Calculated properties

Within PET-OMAD-S+D3(BJ) (machine-learned potential), In2AlGaP2As2 in Fmm2 is found to have a transverse speed of sound in a polycrystal of 2.566 km/s and an elastic Debye temperature of 298.9 K.